DFT results

GaIn₂As₂Sb in Imm2, no. 44, (100) face, thickness t = 8.6 Å | r2SCAN | mean nearest-neighbour (NN) spacing: 2.548 Å | distance between the top and bottom atomic planes of the slab: 7.243 Å | closest atom–atom distance: 2.422 Å